crystal & space group & theory & remark & result \\
\hline
beta-brass (CuZn) & Pm-3m & WC & - & density of states within about 0.4 eV of the Fermi level 0.255 states/eV per atom \\
Cd3GeS4 & #160 & PBEsol & doubtful & density of states within about 0.4 eV of the Fermi level 0.091 states/eV per atom \\
Hf4CN3 & C2/m & AM05 & - & density of states within about 0.4 eV of the Fermi level 0.261 states/eV per atom \\
SnPb2HgS4 & #10 & PBEsol & - & density of states within about 0.4 eV of the Fermi level 0.176 states/eV per atom; highest zone-centre vibration of the computed cell 236.1 cm⁻¹ \\